Simulation summary

r2SCAN on r2SCAN+rVV10 geometries gives a C atom (bonded to O and Co; C-O 1.14 Å, C-Co 1.78 Å) of intact adsorbed Co(CO)3(NO) on hydroxylated (-111) face of monoclinic-phase HfO<sub>2</sub> bearing 2.3 terminal and 2.3 bridging OH groups per square nanometer (adsorbate coverage of 0.76 per nm²) (remark: a bond of the surface opens; less sure, as electrons probably drifted into a level that the hole pulls down) a Bader charge of C (with the core hole, counting its charge) of 0.45 e and an adsorbate's gain of Bader electrons with the core hole (which overstates the charge transfer) of 0.20.
r2SCAN on r2SCAN+rVV10 geometries gives a C atom (in C4F6; bonded to 2 F and C, and to N of the surface; one of 2 alike) of reacted hexafluorobutadiene (turned into C4H4F6N2 (with H4N2 from the slab, on Si)) on Si(100)-(2×1):H,NH<sub>2</sub> with one of each on every dimer and all NH<sub>2</sub> along the same edge of the row (adsorbate coverage of 0.85 per nm²) (remark: other products may be lower) a Bader charge of C (ground state) of 1.57 e, a Bader charge of C (with the core hole, counting its charge) of 0.48 e, an adsorbate's gain of Bader electrons with the core hole (which overstates the charge transfer) of 0.94 and a range of the initial-state C 1s shifts over the like atoms (highest less lowest) of 0.21 eV.
r2SCAN meta-GGA predicts that the point defect C<sub>i</sub> in TiCo (space group Pm-3m) (ground-state configuration, C adjacent to 2 Co and 4 Ti) (remark: run without spin, though r2SCAN and PBEsol would make the crystal ferromagnetic) has a Bader charge of C of -1.64 e and a Bader volume of C of 10.1 Å³.
r2SCAN on r2SCAN+rVV10 geometries gives a C atom (in C2H5Zn; bonded to 2 H, C and Zn) of the adsorbed product of the step Ge-H* + ZnEt2 → Ge-ZnEt* + C2H6 on H-terminated Ge(100)-(2×1) (one H per dimer atom) (adsorbate coverage of 0.78 per nm²) (remark: the product may have lower forms) a Bader charge of C (ground state) of -0.28 e, a Bader charge of C (with the core hole, counting its charge) of -1.14 e and an adsorbate's gain of Bader electrons with the core hole (which overstates the charge transfer) of 0.42.
r2SCAN on r2SCAN+rVV10 geometries gives a C atom (bonded to O and 2 C; one of 3 alike) of intact adsorbed Ir(acac)3 on bare Ir(111) slab (adsorbate coverage of 0.63 per nm²) a Bader charge of C (ground state) of 0.70 e and a range of the initial-state C 1s shifts over the like atoms (highest less lowest) of 0.38 eV.
r2SCAN on r2SCAN+rVV10 geometries gives a C atom (in C6H8Ru; bonded to H, 2 C and Ru; one of 4 alike) of reacted (benzene)(1,3-cyclohexadiene)ruthenium (split into C6H8Ru (on O and Ru) and C6H6 (with no bond to the surface)) on Ru(0001)-p(2×2)-O (θ = 1/4, hcp sites) (adsorbate coverage of 0.99 per nm²) (remark: other products may be lower) a Bader charge of C (ground state) of -0.16 e, a Bader charge of C (with the core hole, counting its charge) of -1.16 e, an adsorbate's gain of Bader electrons with the core hole (which overstates the charge transfer) of 0.81 and a range of the initial-state C 1s shifts over the like atoms (highest less lowest) of 0.25 eV.
r2SCAN on r2SCAN+rVV10 geometries predicts that a C atom (bonded to 3 H and C; one of 2 alike) of intact adsorbed acetone on bare TiO<sub>2</sub> anatase (101) surface (adsorbate coverage of 0.86 per nm²) has a Bader charge of C (ground state) of -0.07 e, a Bader charge of C (with the core hole, counting its charge) of -1.16 e, an adsorbate's gain of Bader electrons with the core hole (which overstates the charge transfer) of 0.10 and a range of the initial-state C 1s shifts over the like atoms (highest less lowest) of 0.13 eV.
r2SCAN meta-GGA gives Cl<sub>C</sub>-Al<sub>Si</sub> in 4H-silicon carbide (4H polytype, charge +2, on the Si site with 4 C at 1.88 to 1.89 Å and the C site with 4 Si at 1.89 Å, atom: C with 3 Si at 1.85 to 1.88 Å and 1 Al at 1.91 Å, 1.9 Å from the defect) a Bader charge of C (ground state) of -2.79 e and a change in the Bader charge of C (from the perfect crystal) of -0.06 e.
r2SCAN on r2SCAN+rVV10 geometries gives a C atom (bonded to 3 F and C; C-F 1.33 to 1.36 Å, C-C 1.53 Å) of intact adsorbed hexafluoroacetylacetone (enol) on pristine GaAs (110) facet (adsorbate coverage of 0.74 per nm²) (remark: less sure, as electrons probably drifted into a level that the hole pulls down) a Bader charge of C (with the core hole, counting its charge) of 0.87 e and an adsorbate's gain of Bader electrons with the core hole (which overstates the charge transfer) of 0.30.
r2SCAN on r2SCAN+rVV10 geometries predicts that a C atom (in C12H21O5Ti; bonded to O and 3 C; one of 2 alike) of the adsorbed product of the step O-Ti(C5Me5)(OMe)2* + O3 → O-Ti(OMe)2(C5Me5O3)* (earlier: Ti(C5Me5)(OMe)3 binds at O-H and loses OMe as MeOH) on (101)-oriented α-cristobalite SiO<sub>2</sub> with a single-silanol surface concentration of 4.9 × 10¹⁴ cm⁻² (adsorbate coverage of 0.61 per nm²) (remark: the product may have lower forms) has a Bader charge of C (ground state) of 0.42 e, a Bader charge of C (with the core hole, counting its charge) of -0.55 e, an adsorbate's gain of Bader electrons with the core hole (which overstates the charge transfer) of 0.09 and a range of the initial-state C 1s shifts over the like atoms (highest less lowest) of 0.10 eV.
r2SCAN on r2SCAN+rVV10 geometries gives a C atom (in a molecule with no bond to the surface; bonded to 3 H and C; one of 2 alike) of intact adsorbed Ru(EtCp)2 on pristine MgO (100) facet (adsorbate coverage of 0.71 per nm²) a Bader charge of C (ground state) of 0.03 e, a Bader charge of C (with the core hole, counting its charge) of -1.10 e and an adsorbate's gain of Bader electrons with the core hole (which overstates the charge transfer) of 0.08.
r2SCAN on r2SCAN+rVV10 geometries predicts that a C atom (bonded to 3 H and C; one of 3 alike) of intact adsorbed AlEt3 on pristine GaN (10-10) facet (adsorbate coverage of 1.01 per nm²) (remark: at best metastable, as a reacted form is lower) has a Bader charge of C (ground state) of -0.07 e, a Bader charge of C (with the core hole, counting its charge) of -1.12 e, an adsorbate's gain of Bader electrons with the core hole (which overstates the charge transfer) of 0.20 and a range of the initial-state C 1s shifts over the like atoms (highest less lowest) of 0.27 eV.